HSE predicts that the nitrogen-sulfur pair (N_O–S_O) in alpha-quartz silica (space group P3₂21) (remark: the host may rearrange around N_O–S_O(+3); N_O–S_O(+3) may not be converged; another spin is within 0.1 eV) has a magnetic moment (q = +3) of 2 μB. HSE predicts that barium replacing hafnium in monoclinic hafnium oxide (space group P2₁/c) (remark: the host may rearrange around Ba_Hf(0)) has a magnetic moment (q = 0) of 0 μB. HSE gives O on S's site next to a vacancy of S in 2H-MoS2 (space group P63/mmc) a magnetic moment (q = 0) of 0 μB and a magnetic moment (q = -1) of 1 μB. HSE gives Ca on Zr's site next to Y on Zr's site in monoclinic ZrO2 (space group P21/c) a magnetic moment (q = -3) of 0 μB. HSE gives the germanium-zinc pair (Ge_Si–Zn_Si) in silicon a magnetic moment (q = -1) of 1 μB and a magnetic moment (q = -2) of 0 μB. HSE predicts that the beryllium-magnesium pair (Be_Si–Mg_Si) in 4H-silicon carbide (remark: Be_Si–Mg_Si(-4) may not be converged) has a magnetic moment (q = -4) of 0 μB. HSE predicts that a vacancy of O next to a vacancy of Si in ZrSiO4 (space group I41/amd) (remark: v_O–v_Si(+2) can rearrange into a lower defect; the host may rearrange around v_O–v_Si(+2); v_O–v_Si can rearrange into a lower defect) has a magnetic moment (q = +2) of 2 μB. HSE gives N on O's site next to a vacancy of Zn in InGaZnO4 (space group P2/m) (an ordered alloy) (remark: N_O–v_Zn can rearrange into a lower defect) a magnetic moment (q = -2) of 1 μB. HSE gives the carbon-hafnium pair (C_O–Hf_In) in bixbyite indium oxide (space group Ia-3) a magnetic moment (q = 0) of 1 μB. HSE predicts that the nitrogen-silicon pair (N_O–Si_Hf) in hafnium silicate (space group I4₁/amd) (remark: N_O–Si_Hf(+4) may not be converged) has a magnetic moment (q = +4) of 1 μB. HSE gives the magnesium-titanium pair (Mg_Si–Ti_Si) in beta-silicon nitride a magnetic moment (q = 0) of 0 μB, a magnetic moment (q = -1) of 1 μB and a magnetic moment (q = -2) of 0 μB. HSE predicts that Si on Ge's site next to interstitial Li in diamond-cubic Ge (space group Fd-3m) has a magnetic moment (q = +1) of 0 μB. HSE predicts that the tantalum-yttrium pair (Ta_Hf–Y_Hf) in ordered Hf₀.₅Zr₀.₅O₂ (space group Pc) (ordered mixed crystal) (remark: some electrons of Ta_Hf–Y_Hf(-4) may be the host's own) has a magnetic moment (q = -4) of 0 μB. HSE predicts that the sodium-vacancy pair (Na_Sn–Vac_Sn) in romarchite (tin monoxide) has a magnetic moment (q = -3) of 0 μB. HSE predicts that the indium-vacancy pair (In_Ga–Vac_Ga) in gallium arsenide (remark: In_Ga–v_Ga can rearrange into a lower defect; another spin is within 0.1 eV) has a magnetic moment (q = 0) of 3 μB and a magnetic moment (q = -1) of 2 μB. HSE predicts that the arsenic-antimony pair (As_Ge–Sb_Ge) in argutite (germanium dioxide) has a magnetic moment (q = +2) of 0 μB and a magnetic moment (q = 0) of 0 μB. HSE predicts that the zinc-hydrogen pair (Zn_Ga–Hᵢ) in CuAu-I ordered In₀.₅Ga₀.₅As (ordered mixed crystal) has a magnetic moment (q = 0) of 0 μB. HSE gives the carbon-copper pair (C_O–Cuᵢ) in alpha-alumina (remark: C_O–Cu_i(+5) can rearrange into a lower defect; C_O–Cu_i(+5) may not be converged; the host may rearrange around C_O–Cu_i(+5); a level of C_O–Cu_i may be missing) a magnetic moment (q = +5) of 0 μB. HSE predicts that the oxygen-tellurium pair (O_As–Te_As) in aluminum arsenide has a magnetic moment (q = +2) of 0 μB. HSE gives Ga on Cd's site next to Ga on Cd's site in zinc-blende CdTe (space group F-43m) a magnetic moment (q = +2) of 0 μB and a magnetic moment (q = 0) of 0 μB. HSE predicts that the tin-vacancy pair (Sn_Ge–Vac_Si) in zinc-blende Si₀.₅Ge₀.₅ (ordered mixed crystal) (remark: another spin is within 0.1 eV) has a magnetic moment (q = 0) of 2 μB. HSE predicts that the fluorine-vacancy pair (F_O–Vac_Ti) in rutile titanium dioxide (space group P4₂/mnm) (remark: sensitive to the host's soft mode; F_O–v_Ti can rearrange into a lower defect) has a magnetic moment (q = -3) of 0 μB. HSE gives the lithium-sulfur pair (Li_Ga–S_O) in β-gallium oxide (space group C2/m) (remark: Li_Ga–S_O(+6) may not be converged) a magnetic moment (q = +6) of 0 μB. HSE predicts that a beryllium vacancy defect in wurtzite beryllium oxide has a magnetic moment (q = +1) of 3 μB, a magnetic moment (q = 0) of 2 μB, a magnetic moment (q = -1) of 1 μB and a magnetic moment (q = -2) of 0 μB.